r2SCAN on r2SCAN+rVV10 geometries run on slab model of the orthorhombic Pca21 HfO2 (101) surface (free-standing, 8 cation layers), polar direction [001], 1×2 periodicity, adsorbed F⁻ (positive face) and F substituting for lattice O (negative face), each at 3 per 73 Å² cell (remark: not checked against measurements; includes the effect of the field from its faces' net charge) finished: excess energy normalised to surface area, averaged over both sides, taking the crystal and free HF and H2O at 0 K as zero = 0.906 J m-2, relative energy (references: monoclinic P21/c bulk, free HF and free H2O, 0 K) = 319.0 meV per cation, energy of reaction of HF with the clean slab to give surface charges and H2O, per charge pair (negative if downhill) = -3.611 eV
HSE06 (partly with r2SCAN force constants) + T-matrix and Boltzmann transport run on β-silicon nitride, substitutional Hf on the Si site, neutral charge state, isotropic average (remark: the same calculation in r2SCAN missed its lab check; rough, as it's largely extrapolated to long waves; this method makes the pure crystal's conductivity far too high) finished: κL at 300 K with 1 × 10²¹ defects/cm³ = 16.4 W/m-K
r2SCAN-D4//ωB97X-D3(BJ) run on gas-phase dissociative ionization e⁻ + SeH(NHMe) → Se(NHMe)⁺ + H + 2 e⁻ (remark: not checked against measurements) finished: thermodynamic threshold (T = 0 K) = 10.79 eV
rev-vdW-DF2 run on lone Cu adatom on TiN(111) with O filling all the sites that the next N layer would occupy (remark: the same calculation in r2SCAN+rVV10 missed its lab check on metal adatoms; an idealized termination) finished: adatom binding energy relative to the free atom (negative = bound) = -1.688 eV
r2SCAN+rVV10//rev-vdW-DF2 run on Ti(CH3NCH2)(N(CH3)2) adsorbed on Si-terminated C54-TiSi2(111) (remark: the same calculation in rev-vdW-DF2 missed its lab check) finished: formation energy referenced to solid Ti and gas-phase CH4, NH3 and H2 = 2.27 eV
r2SCAN+rVV10 with HSE06 band edges + a hydrogenic model with r2SCAN's band mass run on 2H-molybdenum ditelluride (P6_3/mmc), substitutional Bi on the Te site, best-case growth conditions for incorporation, μ_Bi = -0.14 eV and μ_Te = -0.35 eV with the elemental standard states as zero (remark: not checked against measurements) finished: energy of formation for net charge 0 with the electron chemical potential at the VBM = 1.59 eV
HSE06 on r2SCAN geometries run on a-InGaZnO4 (low density, 5.24 g/cc), O atom (bonded to 3 Ga at 1.82 to 1.90 Å), sample 6, generated by quenching, no defect introduced (remark: such values missed their lab check; a learned potential made the glass) finished: ¹⁷O quadrupole coupling C_Q (eQV_zz/h) = 5.64 MHz
r²SCAN run on amorphous Ga-Zn-O with Ga:Zn = 1:2, O vacancy (charge +1; the missing O was bonded to 4 Zn; nearest metals Zn at 1.8 Å, Zn at 2.0 Å, Zn at 2.1 Å, Ga at 2.9 Å and Zn at 3.0 Å) (remark: not checked against measurements; a learned potential made the glass; this form is never the stable one in HSE06) finished: standard deviation of the complete electron paramagnetic resonance line shape from hyperfine coupling to indium, gallium and hydrogen nuclei = 1.1 mT, square root of the second central moment of the full EPR spectrum due to In, Ga and H hyperfine interactions without the nucleus contributing most = 0.9 mT, spin participation number divided by the number of atoms in the cell (N ≈ 160) = 0.076
GGA-PBEsol run on lutetium monosilicide (Cmcm), interstitial Lu (remark: the same calculation in r2SCAN missed its lab check on diffusion in compounds; its lowest form is Lu on Si's site plus Si interstitial) finished: migration barrier along c = 1.18 eV, c-axis diffusion activation energy Q, E_f + Em, stoichiometric composition at 300 °C = 7.56 eV, Em (∥ c) from the lowest metastable minimum on the path = 1.13 eV
r²SCAN run on amorphous In-Ga-Zn oxide (In:Ga:Zn = 1:3:2), O atom (bonded to 2 Ga and 1 Zn; 2.84 Å from the defect) at an O vacancy holding two H (charge 0; as two H on metals; the missing O was bonded to 2 Ga and 1 Zn; nearest metals Ga at 1.9 Å, Ga at 2.0 Å, Zn at 2.2 Å, Ga at 3.1 Å and Ga at 3.2 Å) (remark: such values missed their lab check; a learned potential made the glass) finished: ¹⁷O quadrupole coupling C_Q (eQV_zz/h) = 4.46 MHz, asymmetry parameter of the nuclear quadrupole interaction = 0.54
HSE run on α-quartz SiO2 (P3221), C on Si's site next to Ga on Si's site, charge 0, spin 1/2, about C1 symmetry, nucleus: Si with 4 O at 1.60 to 1.66 Å, 1.66 Å from the atom with the most spin finished: local spin population from Voronoi analysis = -0.002 electrons, net s-electron spin within the atom's projector augmented-wave sphere = -0.005 electrons, Np↑ − Np↓ in the atom's PAW sphere = -0.009 electrons, d-orbital spin population in the atom's PAW sphere = 0.004 electrons
r2SCAN on HSE06 geometries run on c-silicon, interstitial vanadium, charge +1, spin 2, about D2d symmetry, nucleus: Si with 4 Si at 2.35 to 2.36 Å, 4.52 Å from the atom with the most spin, mean of 8 alike (remark: the ground state is unsure) finished: local spin population from Voronoi analysis = 0.006 electrons